According to G0W0 with spin-orbit coupling, 2H-WTe2 has a calculated bandgap of 1.04 eV. In the lab, WTe2 (1T', 6-layer polytype) shows a band gap of 0.06 eV (quantum spin Hall monolayer on bilayer graphene/6H-SiC, scanning tunneling spectroscopy).
According to DFT-r2SCAN, the (21-30) surface plane of κ-Zr9Mo4B has a γ_surf of 2.12 J/m^2.
According to r2SCAN+rVV10, MgPdAl (Imma) has an average volume per atom of 16.4 Å3/atom.
At the r2SCAN+rVV10 level, LaRhTeO6 (P312) shows an average volume per atom of 13.6 Å3/atom.
According to r2SCAN+rVV10, Ca4Bi6O13 (Amm2) has an enthalpy of formation of -2.04 eV per atom.
At the r2SCAN+rVV10 level, the (110) surface of BaAuSn (Imm2) shows a γ_surf of 0.85 J/m^2.
At the derived from AMSET without the carriers' screening of phonons (r2SCAN's bands fitted to HSE06's, with spin-orbit coupling), and from the phonons' Boltzmann equation (r2SCAN+rVV10) level, CdBeSe2 (I-42d) (temperature: 300) shows a maximum p-type thermoelectric figure of merit at 300 K (calculated κ_L) of 0.0214.
At the r2SCAN+U level, Mn2FeO5 (Cmcm) shows a calculated bandgap of 0.00 eV.
According to the Boltzmann equation for a metal (r2SCAN, scaled by Ziman's formula, with PBEsol's spin-orbit correction), Zr5GeSb3 (P63/mcm) has a phonon contribution to the resistivity at 77 K from Ziman's formula with the r2SCAN functional and any spin-orbit coupling (SOC) correction of 10.14 μΩ-cm.
According to r2SCAN+rVV10, the (112) surface plane of scheelite-type AgTcO4 has an E_vac − E_VBM of 7.20 eV.
At the DFT-r2SCAN level, the (201) surface of SrO2 (Immm) shows a γ_surf of 0.48 J/m^2.
According to DFT-HSE06, ordered Zr0.75Ti0.25O2 (Fmm2) (nonmagnetic calculation) has an average volume per atom of 11.0 Å3/atom.